DFT results

With r2SCAN meta-GGA, we obtain for La8 Pd1 Rh2 Ru1 [P2/m, no. 10] a states at the Fermi level of 0.91 per eV per atom.
Calculations on Ca1 Pt1 Si1 [P213, no. 198] with r2SCAN meta-GGA yield a states at the Fermi level of 0.18 per eV per atom.
With r2SCAN meta-GGA, we obtain for SrLaMg2Ru [P4/mmm] a states at the Fermi level of 0.71 per eV per atom.
Calculations on Ga8 Ir1 Zr2 [P4/mmm, no. 123] with r2SCAN meta-GGA yield a states at the Fermi level of 0.35 per eV per atom.
With r2SCAN meta-GGA, we obtain for Y4HfIn5 [P4/mmm] a states at the Fermi level of 0.44 per eV per atom.
Calculations on LiBaIn [I4/mmm] with r2SCAN meta-GGA yield a states at the Fermi level of 0.50 per eV per atom.
With r2SCAN meta-GGA, we obtain for Al3 Ir1 [P63/mmc, no. 194] a states at the Fermi level of 0.22 per eV per atom.
With r2SCAN meta-GGA, we obtain for CaLa12Ni6 [Im-3] a states at the Fermi level of 1.33 per eV per atom.
With r2SCAN meta-GGA, we obtain for Cu2 Mg3 Rh1 [P4/mmm, no. 123] a states at the Fermi level of 0.31 per eV per atom.
Calculations on Ca2Pt2Zn [C2/c] with r2SCAN meta-GGA yield a states at the Fermi level of 0.34 per eV per atom.
With r2SCAN meta-GGA, we obtain for EuPt2Si2 [P4/nmm] a states at the Fermi level of 0.68 per eV per atom.
With r2SCAN meta-GGA, we obtain for Ta4FeGa [P4/mcc] a states at the Fermi level of 0.63 per eV per atom.
With r2SCAN meta-GGA, we obtain for EuNi2B2C [I4/mmm] a states at the Fermi level of 0.59 per eV per atom.
With r2SCAN meta-GGA, we obtain for Ca4 Mg1 Sn3 [I4/mcm, no. 140] a states at the Fermi level of 0.84 per eV per atom.
Calculations on Au3 Sn1 Sr2 [Imm2, no. 44] with r2SCAN meta-GGA yield a states at the Fermi level of 0.53 per eV per atom.
Calculations on Sr2RhCu3 [Fmmm] with r2SCAN meta-GGA yield a states at the Fermi level of 0.41 per eV per atom.